r2SCAN meta-GGA predicts that tetragonal Fe4CoB2P (I4/mcm, tetragonal) has a least unscreened plasma energy over polarisations of 3.40 eV, a lowest plasmon of 23.59 eV and a width of hyperbolic range of 0.00 eV.
r2SCAN meta-GGA gives Ni4B3 (C2/c) a least unscreened plasma energy over polarisations of 2.76 eV, a lowest plasmon of 23.12 eV and a width of hyperbolic range of 0.00 eV.